Simulation summary

At the OFR2 level, the (11-20) facet of trigonal V2Ru intermetallic in P-3m1 (8.4 Å film) (remark: doubtful: it includes the strain energy of another functional's geometry) shows a surface energy of 2.99 J/m2.
According to PBEsol, the (001) facet of orthorhombic Ti5MnPt6 intermetallic in Immm (5.9 Å film) (remark: doubtful) has a surface energy of 2.38 J/m2.